H2O* + F* → HF* + OH* on Mo(110) predosed to 10.7 F per nm², cell cross-section 1.12 nm^2 by optB88-vdW//rev-vdW-DF2 (remark: the same calculation in rev-vdW-DF2 missed its lab check on clean surfaces' barriers; an adsorbed state may be short-lived; the layer has a lower arrangement that the search missed; the layer rearranges into a higher form than its reference, and a lower one may exist) -> reverse activation energy relative to the separately adsorbed products 0.50 eV